Simulation summary

a rhombohedral ordered In<sub>0.2</sub>Ga<sub>0.8</sub>P(11-20) slab (space group No. 160) (slab thickness = 5.9 Å) was studied in r²SCAN, where its CBM depth below vacuum equals 4.90 eV.

The neutral O vacancy in cubic FeLaBa<sub>2</sub>O<sub>6</sub> (space group No. 225) (30 atoms per supercell, pure elements as reference) was studied in r2SCAN+rVV10 (remark: not the ground state; doubtful: it includes the strain energy of another functional's geometry), where its E<sub>form</sub> equals 2.42 eV.

B substituting for C in Zr2AuC (space group P63/mmc) (1 in 8) was studied in PET-OMAD-S (machine-learned potential), where its substitution energy E<sub>sub</sub> equals 1.09 eV.

Within r²SCAN, orthorhombic Pt<sub>2</sub>YGe (space group No. 62) is found to have a density of states within about 0.4 eV of the Fermi energy of 0.339 states/eV per atom.

Within PET-OMAD-S (machine-learned potential), orthorhombic Cd<sub>2</sub>Sc<sub>2</sub>Al<sub>3</sub>Mg (space group No. 71) is found to have a bulk modulus of 69 GPa.

Sb substituting for Si (site 1 of 2) in Ti2SiMoC4 (space group P3m1) (1 in 6) was studied in HSE06, where its density of states within about 0.4 eV of the Fermi energy equals 0.279 states/eV per atom.

Within r²SCAN, a neutral Cu-on-Sc antisite in CaScCu2Ge2 (space group P-3m1) (24-atom cell) is found to have a density of states within about 0.4 eV of the Fermi energy of 0.370 states/eV per atom.

a tetragonal GaVHf(100) slab (space group No. 129) (slab thickness = 9.2 Å) was studied in HSE06, where its calculated electronic band gap equals 0.00 eV.

Si substituting for Sb in CsKAgSb (space group P21/m) (1 in 8) was studied in B1WC, where its calculated largest spacing between adjacent energy levels near the Fermi level equals 1.261 eV, its calculated highest occupied to lowest unoccupied eigenvalue gap equals 1.261 eV, its total spin moment per cell equals 1 μ_B and its maximum spin magnetic moment on a single atom equals 0.172 μ_B.

A neutral Si-on-Mo antisite defect in tetragonal MoSi (space group No. 129) (Mo-rich case, periodic cell with 32 atoms) was studied in r²SCAN, where its E<sub>form</sub> equals 3.14 eV.

Within TM, a (10-11) film of Na2Li2PbSb2 (about 8 Å thick (on the ordered crystal's own axes), with In for the outermost Li) is found to have a CBM depth below vacuum of 3.63 eV.

Within PET-OMat-S (machine-learned potential), tetragonal Pd<sub>2</sub>LaMg<sub>2</sub> (space group No. 139) is found to have a formation energy from the elements of -0.66 eV/atom.

monoclinic GaRbH (space group No. 12) was studied in GGA-PBEsol, where its volume per atom equals 23.3 Å³ per atom.

A Te substitutional on I in rhombohedral Mo<sub>3</sub>S<sub>3</sub>I (space group No. 148) (substitution level 1/4) was studied in r2SCAN+SOC, where its substitution energy E<sub>sub</sub> equals 0.72 eV.

a tetragonal HfSc<sub>2</sub>Ge<sub>2</sub>(100) slab (space group No. 127) (slab thickness = 7.1 Å) was studied in GGA-PBEsol, where its density of states within about 0.2 eV of the Fermi energy equals 1.522 states/eV per atom.

a trigonal HfCu<sub>2</sub>P<sub>2</sub>(10-11) slab (space group No. 164) (slab thickness = 8.6 Å) was studied in HSE06, where its density of states within about 0.2 eV of the Fermi energy equals 0.320 states/eV per atom.